crystal & symmetry & system & method & remark & result \\
\hline
C$_{4}$PbSi$_{4}$Sn & R3m, No. 160 & 2D sheet, 1L & rev-vdW-DF2 & - & density of states within about 0.2 eV of the Fermi energy 0.178 states/eV per atom \\
Cu-Zn compound CuZn & R-3m, No. 166 & (10-10) surface, film 3.8 angstroms in thickness & PBEsol & doubtful & density of states within about 0.2 eV of the Fermi energy 0.413 states/eV per atom \\
scandium platinum silicide (Sc$_{2}$Pt$_{3}$Si$_{2}$) & Pbam, No. 55 & (010) surface, film 13.1 angstroms in thickness & LDA & - & density of states within about 0.2 eV of the Fermi energy 0.406 states/eV per atom \\
Cu3Au-type HfRh$_{3}$ & - & (111) surface, film 9.1 angstroms in thickness & PBE & - & density of states within about 0.2 eV of the Fermi energy 1.040 states/eV per atom \\
MoSi2-type CuHf$_{2}$ & - & - & r2SCAN & - & density of states within about 0.2 eV of the Fermi energy 0.453 states/eV per atom; ⟨v$_{F}$⟩ 3.953 10⁵ m/s \\
ordered In$_{0.5}$Ga$_{0.5}$As$_{0.5}$Sb$_{0.5}$ & R3m, No. 160 & - & PBEsol & - & density of states within about 0.2 eV of the Fermi energy 0.112 states/eV per atom \\
magnesium ruthenium carbide (Mg$_{3}$RuC$_{4}$) & Immm, No. 71 & (100) surface, film 3.4 angstroms in thickness & r2SCAN+D3(BJ) & doubtful & density of states within about 0.2 eV of the Fermi energy 0.324 states/eV per atom \\
indium telluride (InTe) & P6$_{3}$/mmc, No. 194 & (10-10) surface, film 7.5 angstroms in thickness & PBE & doubtful & density of states within about 0.2 eV of the Fermi energy 0.463 states/eV per atom \\
V2WTi & Fm-3m & (110) surface, 6.5 Å film & PBE & - & density of states within about 0.2 eV of the Fermi energy 1.577 states/eV per atom \\
L10-ordered GaMn & - & (110) surface, film 7.7 angstroms in thickness & r2SCAN & - & density of states within about 0.2 eV of the Fermi energy 0.609 states/eV per atom; spin polarization around the Fermi energy -34.94 %; maximum local spin moment 3.702 Bohr magnetons \\
cobalt nickel silicide (CoNiSi) & F-43m, No. 216 & (110) surface, film 5.7 angstroms in thickness & PBE & - & density of states within about 0.2 eV of the Fermi energy 1.243 states/eV per atom; spin polarization around the Fermi energy -55.07 %; maximum local spin moment 1.602 Bohr magnetons \\
Cu-Zn compound Cu$_{4}$Zn & I4/m, No. 87 & (110) surface, film 4.1 angstroms in thickness & PBEsol & - & density of states within about 0.2 eV of the Fermi energy 0.326 states/eV per atom \\
Se$_{2}$SnTe$_{2}$Zr & Pm, No. 6 & 2D sheet, 2L & PBE & - & density of states within about 0.2 eV of the Fermi energy 0.265 states/eV per atom \\
potassium nickel selenide (KNi$_{2}$Se$_{2}$) & I4/mmm, No. 139 & (100) surface, film 3.9 angstroms in thickness & PBEsol & - & density of states within about 0.2 eV of the Fermi energy 0.787 states/eV per atom \\
NbC & - & (001) film, about 11 Å thick, with Ti for the outermost Nb & PBEsol & - & density of states within about 0.2 eV of the Fermi energy 0.421 states/eV per atom \\
BiF$_{2}$N$_{2}$V & Cmmm, No. 65 & (010) surface, film 15.1 angstroms in thickness & LDA & - & density of states within about 0.2 eV of the Fermi energy 0.602 states/eV per atom; spin polarization around the Fermi energy 52.29 %; maximum local spin moment 0.844 Bohr magnetons \\
ordered W$_{0.5}$Mo$_{0.5}$Si$_{2}$ & C2/m, No. 12 & (100) surface, film 15.6 angstroms in thickness & PBEsol & - & density of states within about 0.2 eV of the Fermi energy 0.306 states/eV per atom \\
GePdPtSi & Pmn2$_{1}$, No. 31 & - & PBEsol & - & density of states within about 0.2 eV of the Fermi energy 0.254 states/eV per atom \\
copper tin oxide (CuSnO$_{2}$) & I4mm, No. 107 & - & PBE & - & density of states within about 0.2 eV of the Fermi energy 0.546 states/eV per atom; ⟨v$_{F}$⟩ 3.123 10⁵ m/s; maximum local spin moment 0.000 Bohr magnetons \\
L12 CuNi$_{3}$ & - & (111) surface, film 10.1 angstroms in thickness & PBEsol & doubtful & density of states within about 0.2 eV of the Fermi energy 1.368 states/eV per atom; spin polarization around the Fermi energy -61.87 % \\
N$_{3}$Nb$_{2}$Si & P-3m1, No. 164 & (10-10) surface, film 5.0 angstroms in thickness & PBE & doubtful & density of states within about 0.2 eV of the Fermi energy 0.264 states/eV per atom \\
wilkmanite (Ni$_{3}$Se$_{4}$) & - & (001) surface, film 10.5 angstroms in thickness & PBEsol & - & density of states within about 0.2 eV of the Fermi energy 0.670 states/eV per atom \\
HgSn3 & P63/mmc & - & PBE & doubtful & density of states within about 0.2 eV of the Fermi energy 0.453 states/eV per atom \\
orthorhombic perovskite CaO$_{3}$Ru & - & (100) surface, film 11.1 angstroms in thickness & PBEsol & - & density of states within about 0.2 eV of the Fermi energy 0.651 states/eV per atom; spin polarization around the Fermi energy -12.97 %; maximum local spin moment 0.827 Bohr magnetons \\